Crystal & Space group & Case & Theory & Remark & Maximum zone-center phonon frequency (no LO-TO splitting) [cm⁻¹] \\
\hline
TiAuIn$_{2}$ & P4/mmm & - & HSE12s+SOC & without LO-TO splitting & 237 \\
CaAuLi & Imm2 & - & HSE06 & without LO-TO splitting & 360 \\
HfTa2N & P4/nmm & - & r²SCAN & without LO-TO splitting & 554 \\
Y2Zn2Te & P-6m2 & - & PET-OMat-S (machine-learned potential) & without LO-TO splitting & 213 \\
ordered Cd$_{0.5}$Hg$_{0.5}$Te & Pmm2 & - & GGA-PBEsol & without LO-TO splitting & 154 \\
Hf2RhPt3 & P4mm & - & MACE-MPA-0 (machine-learned potential) & without LO-TO splitting & 151 \\
MgZn$_{2}$In$_{2}$Se$_{6}$ & P1 & ε$_{biax}$ = -2% in the (100) plane & MACE-MPA-0 (machine-learned potential) & without LO-TO splitting & 283 \\
Y$_{3}$PdZn$_{2}$ & P$\bar{3}$m1 & - & r²SCAN & without LO-TO splitting & 171 \\